Simulation summary

- inverse spinel NiFe$_2$O$_4$ (Imma): r²SCAN+U density of states effective mass for electrons 2.5 m0, effective density of states for electrons at room temperature 9.9e+19 per cm³, energy separation to the next conduction band of the same spin 0.33 eV, energy separation to the opposite-spin conduction band minimum 0.67 eV, hole eff. mass 1.7 m0, hole density-of-states effective mass 1.1 m0